Crystal  System  Method  Shortest bond from adsorbate Cl to surface Pd [angstrom]
adsorbed Cl2 on bare Pd(111)  coverage 0.95 per nm², reacted: split into 2 × Cl (on Pd), 1 Cl-Cl bond opened  RPBE  2.48